adsorbate-free Rh(111), surface Rh atom (bonded to 9 Rh, and to S of the adsorbate; 0.1 Å above the adsorbate-free surface's top heavy atom) beside reacted thiophene (rearranged), adsorbed at a surface density of 1.01 × 10¹⁴ per cm²
functional: r2SCAN on r2SCAN+rVV10 geometries
remark: other products may be lower
ground-state partial charge on Rh from Bader analysis: 0.00 e
Q_Bader of Rh (final state, incl. core-hole charge): -0.11 e